DFT results

r2SCAN run on La₂Zn₄AlSi₃ (space group P4̄m2) finished: bare conduction-electron plasma energy Ep = 4.05 eV, minimum unscreened plasma energy over polarizations = 3.13 eV, lowest-energy plasmon = 14.14 eV, absorptance averaged over the solar spectrum in the opaque limit = 41 %, luminous transmittance of a 10 nm thick film = 18 %, hyperbolic window width = 0.00 eV